{"compound": "Hf0.5Zr0.5O2 (orthorhombic, Pca21, polar) with 1.56% of the anions replaced by S", "system": "σ = 0, one Hf16Zr16O63S SQS supercell, coherent polarization reversal with polar/spacer layer exchange", "method": "r2SCAN meta-GGA", "remark": "not checked against measurements; another path to the same state is lower", "switching barrier [meV per formula unit]": 62.8}
{"compound": "yttrium-doped HfO2 in the polar Pca2_1 phase, Y on 6.25% of cation sites with compensating V_O on 1.56% of O sites", "system": "(001)-oriented film at -1% epitaxial strain, biaxial, one Hf30Y2O63 special quasirandom structure, uniform switching in which polar layers become spacers and vice versa", "method": "HSE06 on r2SCAN+rVV10 geometries", "remark": "not checked against measurements", "switching barrier [meV per formula unit]": 62.8}